crystal	theory	remark	defect formation energy at the boundary minus that of the same defect in bulk TiN [eV]
diffusion of the pair of substitutional Cu and a vacancy on N sites along the Σ3 (112)[1-10] symmetric tilt grain boundary in rock-salt TiN	RPBE	not checked against measurements	-3.78